DFT results

Task: estimate the r²SCAN+rVV10 result for a random alloy of Pb0.257Sn0.743Te [Fm-3m].
Answer: mixing enthalpy 2.8 meV per atom, interaction parameter Ω 0.029 eV per shared site, D_calc 6.86 g/cm3 and departure of the cell volume from Vegard's law (positive if larger) 0.8 %

Q: What does r2SCAN give for a randomly substituted solid solution of Cu2Zn0.25Fe0.75GeSe4 [#121]?
A: The mixing enthalpy is -0.3 meV per atom, the interaction parameter Ω is -0.011 eV per shared site, the D_calc is 5.50 g/cm3 and the departure of the cell volume from Vegard's law (positive if larger) is -0.1 %.

Q: What does r²SCAN+rVV10 give for a random alloy of CdSn0.1Ge0.9As2 [I-42d]?
A: The mixing enthalpy is 2.2 meV per atom, the interaction parameter Ω is 0.096 eV per shared site, the D_calc is 5.59 g/cm3 and the departure of the cell volume from Vegard's law (positive if larger) is 0.0 %.

Q: What does r2SCAN give for a randomly substituted solid solution of Y0.25La0.75B6 [#221]?
A: The mixing enthalpy is 1.2 meV per atom, the interaction parameter Ω is 0.046 eV per shared site, the D_calc is 4.49 g/cm3 and the departure of the cell volume from Vegard's law (positive if larger) is 0.0 %.

Task: estimate the r²SCAN+U result for a random alloy of Fe0.5In1.5O3 [R-3c].
Answer: mixing enthalpy 31.2 meV per atom, interaction parameter Ω 0.415 eV per shared site, D_calc 6.81 g/cm3 and departure of the cell volume from Vegard's law (positive if larger) 0.4 %

Q: What does r2SCAN give for a randomly substituted solid solution of (Mg0.9285Pd0.0715)2Si [#225]?
A: The mixing enthalpy is 45.2 meV per atom, the interaction parameter Ω is 1.022 eV per shared site, the net spin magnetic moment per atom is 0.00 μB per atom, the D_calc is 2.36 g/cm3 and the departure of the cell volume from Vegard's law (positive if larger) is -0.2 %.

Task: estimate the r²SCAN+rVV10 result for a randomly substituted solid solution of Ge0.733Pt0.267Te [#160].
Answer: mixing enthalpy 40.7 meV per atom, interaction parameter Ω 0.416 eV per shared site, D_calc 7.98 g/cm3 and departure of the cell volume from Vegard's law (positive if larger) -4.7 %

Q: What does r2SCAN give for a randomly substituted solid solution of Ca(Lu0.75Al0.25)2O4 [#62]?
A: The mixing enthalpy is 52.6 meV per atom, the interaction parameter Ω is 0.982 eV per shared site, the D_calc is 7.35 g/cm3 and the departure of the cell volume from Vegard's law (positive if larger) is 1.1 %.

Q: What does r2SCAN give for a randomly substituted solid solution of MnAl0.25Ir0.75 [#123]?
A: The mixing enthalpy is -70.0 meV per atom, the interaction parameter Ω is -0.747 eV per shared site, the net spin magnetic moment per atom is 0.00 μB per atom, the D_calc is 12.39 g/cm3 and the departure of the cell volume from Vegard's law (positive if larger) is 1.1 %.

Task: estimate the r2SCAN result for a randomly substituted solid solution of (Lu0.25Bi0.75)2Sn2O7 [#227] (remark: The cell didn't keep the structure that is given, since the atoms of one kind of site moved 0.31 Å together, so its values are those of a distorted form).
Answer: mixing enthalpy -12.1 meV per atom, interaction parameter Ω -0.356 eV per shared site, D_calc 8.33 g/cm3 and departure of the cell volume from Vegard's law (positive if larger) 2.1 %

Q: What does r2SCAN give for a randomly substituted solid solution of Nb0.5V0.5Si2 [#180]?
A: The mixing enthalpy is 27.3 meV per atom, the interaction parameter Ω is 0.328 eV per shared site, the net spin magnetic moment per atom is 0.00 μB per atom, the D_calc is 5.22 g/cm3 and the departure of the cell volume from Vegard's law (positive if larger) is 0.6 %.

Task: estimate the r2SCAN result for a randomly substituted solid solution of CuGa0.875B0.125S2 [#122].
Answer: mixing enthalpy 13.1 meV per atom, interaction parameter Ω 0.478 eV per shared site, D_calc 4.39 g/cm3 and departure of the cell volume from Vegard's law (positive if larger) 0.0 %